{"compound": "ZnTe", "space_group": "F-43m", "system": "slip by 1/6[11-2] on the (111) plane, twinning-type slip in the glide set, adjacent to an intrinsic stacking fault", "method": "LDA on r2SCAN geometries", "remark": "not checked against measurements", "unstable stacking fault energy γ_usf relative to the perfect crystal, relaxed only along the fault normal [mJ/m²]": 731, "GSFE at full slip relative to the perfect crystal, out-of-plane relaxation only [mJ/m²]": 24.9}
{"compound": "GaSb", "space_group": "F-43m", "system": "slip by 1/2[1-10] on the (111) plane, glide-set plane", "method": "PBEsol on r2SCAN geometries", "remark": "not checked against measurements", "unstable stacking fault energy γ_usf with in-plane relaxation also allowed [mJ/m²]": 1056}
{"compound": "GaP", "space_group": "P63mc", "system": "slip by 1/3[-1-123] on the (11-22) plane, d = 1.23 Å between the atomic planes on either side of the cut", "method": "PBEsol on r2SCAN geometries", "remark": "not checked against measurements", "unstable stacking fault energy γ_usf with in-plane relaxation also allowed [mJ/m²]": 1910}
{"compound": "Ni2Si", "space_group": "Pnma", "system": "[010](001) slip, interplanar spacing at the slip plane 0.61 Å, lattice parameters b < a < c", "method": "r²SCAN", "remark": "not checked against measurements", "γus (normal relaxation only) [mJ/m²]": 1678, "fractional slip displacement at the energy maximum, relaxed only along the plane normal": 0.5, "maximum restoring stress, relaxation along the plane normal only [GPa]": 15.78}
{"compound": "Rh", "space_group": "Fm-3m", "system": "slip by 1/6[11-2] on (111), under 3% compressive strain along the plane's normal, counting the work against that constant stress", "method": "RPBE on r2SCAN geometries", "remark": "not checked against measurements", "γus (normal relaxation only) [mJ/m²]": 537, "generalized stacking fault energy (GSFE) at the end of the slip path, relaxed only normal to the fault plane [mJ/m²]": 180}
{"compound": "ZnSe", "space_group": "F-43m", "system": "slip by 1/6[11-2] on (111), in the glide set, under 3% compressive strain along the plane's normal, counting the work against that constant stress", "method": "LDA on r2SCAN geometries", "remark": "not checked against measurements", "γus (normal relaxation only) [mJ/m²]": 934, "generalized stacking fault energy (GSFE) at the end of the slip path, relaxed only normal to the fault plane [mJ/m²]": 32.9}
{"compound": "MoSi2", "space_group": "I4/mmm", "system": "slip by 1/2[1-11] on the (110) plane, interplanar spacing at the slip plane 2.28 Å, 2% biaxial compressive strain in the slip plane", "method": "PBEsol on r2SCAN geometries", "remark": "not checked against measurements", "γus (normal relaxation only) [mJ/m²]": 2490}
{"compound": "SiC", "space_group": "F-43m", "system": "slip by 1/6[11-2] on the (111) plane, glide set, 2% biaxial compressive strain in the slip plane", "method": "LDA on r2SCAN geometries", "remark": "not checked against measurements", "γus (normal relaxation only) [mJ/m²]": 3291, "generalized stacking fault energy (GSFE) at the end of the slip path, relaxed only normal to the fault plane [mJ/m²]": -21.6}
{"compound": "GeO2", "space_group": "P42/mnm", "system": "[001](010) slip, d = 0.49 Å between the atomic planes on either side of the cut", "method": "HSE06 on r2SCAN geometries", "remark": "not checked against measurements", "γus (normal relaxation only) [mJ/m²]": 3308}
{"compound": "BP", "space_group": "F-43m", "system": "slip by 1/2[1-10] on the (111) plane, glide-set plane", "method": "r²SCAN", "remark": "not checked against measurements", "γus (normal relaxation only) [mJ/m²]": 7363, "fractional slip displacement at the energy maximum, relaxed only along the plane normal": 0.5, "maximum restoring stress, relaxation along the plane normal only [GPa]": 87.92}
{"compound": "Re", "space_group": "P63/mmc", "system": "slip by 1/3[2-1-10] on the (0001) plane", "method": "RPBE on r2SCAN geometries", "remark": "not checked against measurements", "unstable stacking fault energy γ_usf with in-plane relaxation also allowed [mJ/m²]": 653}
{"compound": "ZrB2", "space_group": "P6/mmm", "system": "slip by 1/3[2-1-10] on the (01-11) plane, d = 1.45 Å between the atomic planes on either side of the cut", "method": "r²SCAN", "remark": "not checked against measurements", "γus (normal relaxation only) [mJ/m²]": 4112, "fractional slip displacement at the energy maximum, relaxed only along the plane normal": 0.5, "maximum restoring stress, relaxation along the plane normal only [GPa]": 45.29}
{"compound": "InAs", "space_group": "F-43m", "system": "slip by 1/2[1-10] on the (111) plane, glide-set plane", "method": "PBEsol on r2SCAN geometries", "remark": "not checked against measurements", "γus (normal relaxation only) [mJ/m²]": 2672}
{"compound": "HfC", "space_group": "Fm-3m", "system": "slip by 1/6[-1-12] on the (111) plane", "method": "PBEsol on r2SCAN geometries", "remark": "not checked against measurements; this path leads to another fault", "unstable stacking fault energy γ_usf with in-plane relaxation also allowed [mJ/m²]": 2915}
{"compound": "NbAs", "space_group": "I41md", "system": "[1-10](001) slip, d = 1.97 Å between the atomic planes on either side of the cut", "method": "RPBE on r2SCAN geometries", "remark": "not checked against measurements", "γus (normal relaxation only) [mJ/m²]": 1370}
{"compound": "C", "space_group": "Fd-3m", "system": "slip by 1/2[110] on the (001) plane, d = 0.89 Å between the atomic planes on either side of the cut", "method": "PBEsol on r2SCAN geometries", "remark": "not checked against measurements", "γus (normal relaxation only) [mJ/m²]": 15251}
{"compound": "Hf", "space_group": "P63/mmc", "system": "slip by 1/3[-1-123] on the (11-22) plane", "method": "PBEsol on r2SCAN geometries", "remark": "not checked against measurements", "γus (normal relaxation only) [mJ/m²]": 1245}
{"compound": "InSb", "space_group": "F-43m", "system": "slip by 1/6[11-2] on (111), in the glide set, under 2% compressive biaxial strain in the plane", "method": "LDA on r2SCAN geometries", "remark": "not checked against measurements", "γus (normal relaxation only) [mJ/m²]": 992, "generalized stacking fault energy (GSFE) at the end of the slip path, relaxed only normal to the fault plane [mJ/m²]": 34.1}
{"compound": "CoSi2", "space_group": "Fm-3m", "system": "slip by 1/2[110] on (001), between atomic planes 1.33 Å apart", "method": "LDA on r2SCAN geometries", "remark": "not checked against measurements", "γus (normal relaxation only) [mJ/m²]": 3192}
{"compound": "AlSb", "space_group": "F-43m", "system": "slip by 1/2[1-10] on the (111) plane, shuffle-set slip, in-plane biaxial strain of −2% (negative = compressive)", "method": "LDA on r2SCAN geometries", "remark": "not checked against measurements", "unstable stacking fault energy γ_usf with in-plane relaxation also allowed [mJ/m²]": 690}
{"compound": "TiSi", "space_group": "Pnma", "system": "[010](101) slip, cut between planes with d = 1.02 Å, axes chosen so that a > c > b", "method": "LDA on r2SCAN geometries", "remark": "not checked against measurements", "unstable stacking fault energy γ_usf with in-plane relaxation also allowed [mJ/m²]": 2079}
{"compound": "CdS", "space_group": "P63mc", "system": "[0001](10-10) slip, d = 2.40 Å between the atomic planes on either side of the cut", "method": "HSE06 on r2SCAN geometries", "remark": "not checked against measurements; a relaxation didn't converge; the crystal came apart on this path, so it's no barrier to slip", "γus (normal relaxation only) [mJ/m²]": 1088}
{"compound": "AlIr", "space_group": "Pm-3m", "system": "[001](110) slip", "method": "r²SCAN", "remark": "not checked against measurements", "γus (normal relaxation only) [mJ/m²]": 1998, "fractional slip displacement at the energy maximum, relaxed only along the plane normal": 0.5, "maximum restoring stress, relaxation along the plane normal only [GPa]": 21.38}
{"compound": "GaAs", "space_group": "P63mc", "system": "slip by 1/3[1-100] on the (0001) plane, glide-set plane", "method": "LDA on r2SCAN geometries", "remark": "not checked against measurements", "γus (normal relaxation only) [mJ/m²]": 1339, "generalized stacking fault energy (GSFE) at the end of the slip path, relaxed only normal to the fault plane [mJ/m²]": -31.5}